When Hg2SO4 (space group P2/c, monoclinic) is calculated with HSE06 hybrid DFT, the computed bandgap is 3.19 eV.
When SnBrF (space group Pmn21, orthorhombic) is calculated with r2SCAN+rVV10, the density is 5.33 g/cm3 and the atomization energy per atom is 3.58 eV/atom.
We ran r2SCAN+rVV10 on rocksalt ThP and found that its total magnetic moment per atom is 0.00 Bohr magnetons per atom.
We ran r2SCAN meta-GGA on CaBi (space group P63/mmc, hexagonal) and found that its heat of formation is -0.94 eV/atom.
When VTc4FeGe2 (space group P4/mmm, tetragonal) is calculated with DFT (PBE), the density is 9.71 g/cm3, the energy relative to the most stable decomposition products is 10 meV/atom, the atomization energy per atom is 5.85 eV/atom and the density of states at the Fermi level is 0.68 per eV per atom.
We ran r2SCAN meta-GGA on ScZr2Se4 (space group Cmmm, orthorhombic) and found that its width of the spectral range with hyperbolic behavior is 0.00 eV, its C* value in CIELAB colour space is 13, its CIELAB lightness is 52, its colour coordinate a* is 13, its yellowness (b*) is -2 and its smallest principal value of ħω_p is 4.51 eV.
When SrMnBr6 (space group R-3, rhombohedral) is calculated with r2SCAN+U+rVV10, the heat of formation is -1.22 eV/atom.
We ran r2SCAN meta-GGA on ZrAl4C4 (space group P-3m1) and found that its computed bandgap is 0.00 eV.
When Er2AlGe2 (space group P4/mbm, tetragonal) is calculated with PBEsol, at 300 K with vibrations, the PBEsol volume at 300 K including vibrational effects is 20.17 Å³/atom.
When TiO2-II is calculated with r2SCAN+rVV10, the static dielectric constant ε0 is 60.1. Experimentally, TiO2 (phase not stated) has a static permittivity of 87 (ceramic, at about 10 MHz, commercial substrate).
We ran r2SCAN meta-GGA on LiYW2O8 (space group P2/c) and found that its heat of formation is -2.75 eV/atom.
When ZrTa2Tc2Os (space group Cmmm, orthorhombic) is calculated with DFT (PBEsol), the electron-phonon resistivity ρe-ph at 300 K in the lowest-resistivity direction (SOC included) is 4.48 uOhm cm, the anisotropy of the resistivity tensor (largest/smallest eigenvalue) with spin-orbit effects is 1.49, the Ziman electron-phonon resistivity at 77 K with SOC is 0.64 uOhm cm, the temperature coefficient of the phonon-limited resistivity at 300 K with spin-orbit coupling is 0.374 % per K, the Drude relaxation time at 300 K with spin-orbit coupling is 37.7 fs and the unscreened plasma energy ħω_p (PBEsol, spin-orbit interaction included) is 5.06 eV.
When Mn2BiSb (space group P-6m2, hexagonal) is calculated with DFT (PBEsol), the ρel-ph (T = 300 K, lowest-resistivity direction) is 15.84 uOhm cm, the mean spin polarisation of the phonon-limited current is 63 %, the magnitude of the mean spin polarization P of the phonon-limited conductivity is 63 % and the maximum current spin polarization in any direction (electron–phonon scattering only) is 84 %.
We ran r2SCAN+rVV10 on K2TlCl3 (space group C2/m, monoclinic) and found that its density is 4.07 g/cm3, its energy relative to the most stable decomposition products is 21 meV/atom and its atomization energy per atom is 3.26 eV/atom.
We ran DFT (PBEsol) on RbK4BH4 (space group P-4m2, tetragonal) and found that its heat of formation is -0.22 eV/atom.
When CsH2F3 (space group Imm2, orthorhombic) is calculated with r2SCAN meta-GGA, the density is 2.68 g/cm3 and the atomization energy per atom is 3.51 eV/atom.
When Si3Cl4F4 (space group Cc, monoclinic) is calculated with r2SCAN+rVV10 with independent particles and HSE06's gap, at long wavelengths, the static birefringence Δn (IPA) is 0.099 and the zero-frequency IPA refractive index n(0) is 1.69.
When La2AlSiH3 (space group Pm, monoclinic) is calculated with DFT (PBEsol), the electrical resistivity at 300 K is 27.9 uOhm cm.
We ran r2SCAN meta-GGA on LiBaAuSb2 (space group P4/nmm, tetragonal) and found that its total magnetic moment per atom is 0.00 Bohr magnetons per atom.
When Na4CuAgSb2 (space group C2/m, monoclinic) (temperature: 300, doping: 18) is calculated with r2SCAN's bands with HSE06's correction to the gap (with spin-orbit coupling), the computed band gap (+) or band overlap (−) with spin–orbit coupling is 0.95 eV.
When KOCN (space group R3m, rhombohedral) is calculated with r2SCAN meta-GGA, the maximum phonon frequency ω_max at the Gamma point (no NAC) is 2231 cm⁻¹, the position of the strongest Raman peak between 120 and 400 cm⁻¹ is 167 cm⁻¹, the Raman scattering efficiency of the strongest peak in the 120–400 cm⁻¹ range is 26.5 10⁻⁹ per cm and steradian, the differential Raman cross-section per unit volume summed over all non-LO lines between 120 and 400 cm⁻¹ is 28.0 10⁻⁹ per cm and steradian and the area of the dominant Raman band in the 120–400 cm⁻¹ window normalised to the whole-spectrum area is 10 %.
We ran r2SCAN+rVV10 on Mg2PBr (space group Pna21, orthorhombic) and found that its volume is 26.6 Å³/atom.
We ran r2SCAN meta-GGA on LuPdAu2 (space group P4/mmm, tetragonal) and found that its total magnetic moment per atom is 0.00 Bohr magnetons per atom.
When WOBr3 (space group P42/mnm, tetragonal) is calculated with r2SCAN meta-GGA, the density is 5.52 g/cm3, the energy relative to the most stable decomposition products is -18 meV/atom and the atomization energy per atom is 4.06 eV/atom. Experiment gives WOBr3 (phase not stated) a density of 5.87 g/cm³.
We ran r2SCAN meta-GGA on TeIBr (space group P21/m, monoclinic) and found that its Vzz(I) is 105.26 10²¹ V/m², its I quadrupolar asymmetry parameter ηQ is 0.02 and its highest ν_NQR(¹²⁷I) is 525.3 MHz.
When Rb2W2O7 (space group P21/c, monoclinic) is calculated with r2SCAN, of the electrons alone, at long wavelengths, the RI is 1.933 and the double refraction is 0.243.
When LiBrO3·H2O (space group P1, triclinic) is calculated with vdW-DF3-opt2, the total magnetic moment per atom is 0.00 Bohr magnetons per atom.
When Li2BaBi2 (space group I4/mmm, tetragonal) (wavelength: 633, thickness: 10) is calculated with PBE, from the optical spectrum, the free-carrier plasma energy is 4.13 eV.
We ran r2SCAN, of the electrons alone, at long wavelengths on LuScW2N6 (space group Cm, monoclinic) and found that its double refraction is 0.422 and its RI is 3.394.
When Pb2(HF2)(PF6)F2 (space group P-1) is calculated with r2SCAN+rVV10, the density is 5.91 g/cm3, the energy relative to the most stable decomposition products is -10 meV/atom and the atomization energy per atom is 4.13 eV/atom.
We ran r2SCAN meta-GGA on Na2Be3O4 (space group R32, rhombohedral) and found that its high-frequency dielectric constant ε∞ is 2.72, its minimum optical vibrational frequency is 64 cm⁻¹, its highest zone-centre vibrational frequency including the LO shift is 1127 cm⁻¹ and its 1/ε∞ − 1/ε_0 is 0.317.
We ran r2SCAN+rVV10 on Bi2OS2 (space group P4/nmm, tetragonal) and found that its hole effective mass in the heaviest direction is 15.81 m_0, its VB1–VB2 splitting at the VBM is 0.14 eV, its minimum energy separation to the next conduction band for states near the CBM is 0.00 eV, its minimum splitting between the top two valence bands near the VBM is 0.00 eV and its average in-plane hole effective mass is 0.14 m_0.